Computed values

InNaSb in P1
functional: r²SCAN
lattice parameter a: 4.490 Å
b: 5.891 Å
c-axis lattice parameter: 7.749 Å

Ga2CdGeO6 in C2/c, (001) face, 10.5-Å-thick slab
functional: PBEsol+D3(BJ)
electron affinity χ: 5.5 eV

Y2Se3 in C2/m, neutral Se vacancy (site 2 of 2), 30-atom cell, Se-rich
functional: r²SCAN
E_f: 4.7 eV

Ir4FeCr4 in Imm2
functional: r²SCAN
remark: doubtful: two programs disagree under PBEsol
density: 15.11 g/cm^3
⟨dNN⟩: 2.552 Å
average distance d_avg from Fe to the 12 nearest atoms: 2.594 Å

GaRh5Y6 in Immm, (001) face, 21.7-Å-thick slab
functional: HISS
remark: doubtful: it includes the strain energy of another functional's geometry
E_surf: 1.3 J m-2

LaAs5 in P21/m, P_As (5-fold site), substituted fraction x = 1/30
functional: GGA-PBEsol
DOS near EF (about ±0.4 eV): 0.215 states/eV per atom

Cu2Ni2Ru in R-3m, (10-11) face, 6.6-Å-thick slab
functional: MACE-MPA-0 (machine-learned potential)
E_surf: 2.0 J m-2

BaSiTe3 in P-1, (100) surface, 16.9 Å film
functional: GGA-PBEsol
electron affinity χ: 3.4 eV

Cu4Mo in I4/mmm, (110) face, 5.4-Å-thick slab
functional: r²SCAN
⟨dNN⟩: 2.488 Å
extent of the slab's atomic coordinates along the surface normal: 3.522 Å
closest atom–atom distance: 2.482 Å

Ni8Ir in I4/mmm, Ir_Ni× (next to 1 Ir and 11 Ni), periodic cell with 27 atoms
functional: GGA-PBEsol
remark: doubtful
total magnetic moment per cell: 15.86 Bohr magnetons

AlZn3Sr3 in P-1, V_Zn× (next to 2 Zn), pure-element reservoirs, 28-atom supercell
functional: r2SCAN+D4
E_f: 0.7 eV

BaAgSi in P63/mmc, (11-20) surface, 6.6 Å film
functional: r2SCAN+SOC
calculated VBM–CBM gap: 0.0 eV

AlB2-type scandium diboride
functional: vdW-DF3-opt2
DOS near EF (about ±0.4 eV): 0.297 states/eV per atom

CdK2Rb2P2 in R-3m, Ba_Rb, substituted fraction x = 1/8
functional: r²SCAN
remark: doubtful: the cells may be in different spin or electronic states, so their differences needn't come from the stated change
calculated largest energy gap near the Fermi level: 0.865 eV

InZn3Y4 in R-3m, He_i×, pure-element reservoirs, 32-atom supercell
functional: r2SCAN+SOC
remark: doubtful: it includes the strain energy of another functional's geometry
E_f: 2.0 eV

Pt6Rh2CoSc3 in C2/m
functional: optB88-vdW
DOS near EF (about ±0.4 eV): 0.855 states/eV per atom
spin polarisation of the electronic states near the Fermi level: -14.21 %
maximum atom-resolved spin moment: 1.334 Bohr magnetons

BiInCs2I6 in R-3, (10-10) face, 5.1-Å-thick slab
functional: LDA
IP: 5.4 eV

Rh6LaSi4 in P-6m2, Ga_Si (8-fold site), substituted fraction x = 1/12
functional: HSE
DOS near EF (about ±0.4 eV): 0.267 states/eV per atom

Ga3K in F222, V_Ga× (4-fold site), 24-atom supercell, K-rich conditions
functional: LDA
E_f: 1.0 eV

InAu4Si in P-1, V_Au× (site 4 of 4), periodic cell with 36 atoms
functional: r²SCAN
DOS near EF (about ±0.4 eV): 0.301 states/eV per atom

FeMnCaC2 in Fdd2
functional: GGA-PBEsol
average volume per atom: 11 Å^3/atom

nickel(II) aluminate (NiAl2O4) in I41/amd, Fe_Al, substituted fraction x = 1/8
functional: HISS
remark: doubtful: the cell isn't fully relaxed
total magnetic moment per cell: 9 Bohr magnetons
maximum atom-resolved spin moment: 1.755 Bohr magnetons

In3Pt2RhMg3 in P-62m, (10-10) face, 6.7-Å-thick slab
functional: GGA-PBEsol
DOS near EF (about ±0.2 eV): 0.526 states/eV per atom

In6N2P3Sb in Pm, Se substituting for P (site 3 of 3), 1 in 6
functional: HSE
DOS near EF (about ±0.4 eV): 0.112 states/eV per atom

SnPd2Ba5 in Fmmm, V_Pd× (site 2 of 2), periodic cell with 32 atoms
functional: HSEsol
remark: doubtful
calculated largest energy gap near the Fermi level: 0.216 eV
calculated E_LUMO − E_HOMO: 0.216 eV
total magnetic moment per cell: 2 Bohr magnetons

TiIrZn2 in P21/m, (100) surface, 9.9 Å film
functional: LDA
DOS near EF (about ±0.2 eV): 0.644 states/eV per atom

Y2Ge3N4O3 in P-421m, (100) surface, 3.9 Å film
functional: r²SCAN
E_surf: 2.0 J m-2

Au2Pd5Sb in C2/m, Au_Pd× (next to 4 Au, 6 Pd and 2 Sb), pure-element reservoirs, 32-atom supercell
functional: GGA-PBEsol
E_f: 0.5 eV

MnY2AsO8 in I-4m2, (100) face, 3.5-Å-thick slab
functional: GGA-PBEsol
magnetization M: 0.2 μB/atom

Sn4Au4Cu3In in C2/m, (100) face, 6.6-Å-thick slab
functional: GGA-PBEsol
remark: doubtful: the k-mesh, or the interpolation on it, may be too coarse
vacuum work function: 4.4 eV

SnGe11 in Pm, V_Ge× (site 4 of 11), periodic cell with 24 atoms
functional: GFN1-xTB (tight binding)
remark: doubtful: a label or description may not fit the structure that was computed
DOS near EF (about ±0.4 eV): 0.311 states/eV per atom

Lu2Ba2O5 in Ima2, Se_O (site 1 of 3), substituted fraction x = 1/20
functional: HSE
calculated largest energy gap near the Fermi level: 3.795 eV
calculated E_LUMO − E_HOMO: 3.795 eV